Simulation summary

Formula	Symmetry	Case	Method	Remark	Result
AlN	-	complex formed by B on the Al site and S on the N site, charge +1, Cs symmetry, atom: the defect's B, with 3 N and 1 S as neighbours	PBEsol at r²SCAN's lattice	-	highest local vibrational mode (LVM) frequency with only this atom allowed to move 699 1/cm
4H-SiC	P63mc	S on C's site next to interstitial F, 4H polytype, charge 0, Cs symmetry, atom: the defect's F, with 3 Si, 1 S and 4 C as neighbours	HSE06 at r²SCAN's lattice	-	highest local vibrational mode (LVM) frequency with only this atom allowed to move 460 1/cm
monoclinic HfO2	P21/c	Ca on Hf's site next to S on O's site, charge +4, at a 3-fold site of O, C1 symmetry, atom: the defect's S, with 3 O, 3 Hf and 1 Ca as neighbours	r2SCAN meta-GGA	the structure may be metastable in r2SCAN	highest local vibrational mode (LVM) frequency with only this atom allowed to move 647 1/cm; Einstein wavenumber along the intermediate principal axis (all other atoms fixed) 580 1/cm; ν̃_E (softest axis, all other atoms fixed) 545 1/cm
Ge	-	complex formed by a substitutional S dopant and a substitutional S dopant, at the measured lattice, charge +2, D3d symmetry, atom: one of the defect's two S, with 3 Ge as neighbours	r2SCAN meta-GGA	-	highest local vibrational mode (LVM) frequency with only this atom allowed to move 269 1/cm; Einstein wavenumber along the intermediate principal axis (all other atoms fixed) 269 1/cm; ν̃_E (softest axis, all other atoms fixed) 193 1/cm